Simulation summary

LDA run on PtPd₃Au₂ (P4/mmm, #123), Pt_{Au}× defect, periodic cell with 24 atoms finished: density of electronic states g(E) within roughly 0.4 eV on either side of the Fermi level = 1.224 states/eV per atom
PBEsol+DMFT run on chalcopyrite CuGaS₂, Ru_{Cu} defect, sublattice concentration 1/10 finished: largest long-lived d-shell local moment in the paramagnetic state = 2.375 μB, highest instantaneous on-site magnetic moment of the d electrons = 2.535 μB
HSE06+D3(BJ) run on Cu₂SnCl₆ (R3, #146), I_{Cl} defect (site 2 of 2), sublattice concentration 1/24 finished: calculated energy gap between occupied and unoccupied states = 2.275 eV
LDA run on SnTe₂ (C2/m, #12), Bi_{Te} defect, sublattice concentration 1/16 (remark: doubtful) finished: substitution energy = 0.28 eV
r2SCAN run on Mn2Fe5 (P-1) finished: magnetic moment = 2.95 μ_B/atom
r2SCAN+D3(BJ) run on Zr₂Ti₂TeSe₄S₃ (Pm, #6) finished: formation enthalpy = -1.46 eV/atom
HISS run on SrTiF₆ (Fm3̄m, #225), (001) surface plane, film 12.8 angstroms in thickness finished: electron affinity (EA) = 3.58 eV
r2SCAN run on SnGe₂SiSeS₇ (P1, #1) finished: directionally averaged hole effective mass (harmonic mean) = 1.190 m_0, Hill shear modulus = 14.46 GPa, isotropic Young's modulus in the Voigt–Reuss–Hill (VRH) scheme = 35.61 GPa, formation energy referenced to the P2 phases of SnGe₂SiSe₈ and SnGe₂SiS₈ = 6.779 meV per atom, isotropic Poisson ratio (VRH) = 0.231, longitudinal sound velocity vl (polycrystalline) = 3.574 km/s
HSE06 run on CoPdGe₂Si₂ (R3m, #160), (112̄0) surface plane, film 7.9 angstroms in thickness finished: density of electronic states g(E) within roughly 0.2 eV on either side of the Fermi level = 0.287 states/eV per atom
r2SCAN run on Ru₃Sn₇ (Im3̄m, #229), Cd_{Sn} defect (4-fold site), sublattice concentration 1/28 finished: lattice parameter a = 9.405 angstrom, average of the 4 shortest interatomic distances from the doping site = 2.820 angstrom, ΔV_atom/V_atom = -0.001 %
GAM run on Ti₂TaNbC₄ (P4mm, #99), (110) surface plane, film 6.6 angstroms in thickness (remark: doubtful: it includes the strain energy of another functional's geometry) finished: surface energy per unit area = 1.18 J m-2
r2SCAN run on MgYAl4 (P-3m1) finished: density of electronic states g(E) within roughly 0.4 eV on either side of the Fermi level = 0.424 states/eV per atom